DFT-r2SCAN run on copper (Cu) in Fm3̄m, S–S solute pair (both atoms on Cu lattice sites), cell with 108 lattice sites, actual separation 4.45 Å, nominal site separation 4.37 Å, 2 mutual host neighbours (remark: this method missed its lab check on indium's pairs in Cu and Ag; the interaction reaches far, so further shells and periodic images may matter) finished: binding energy (positive for attraction) = -0.087 eV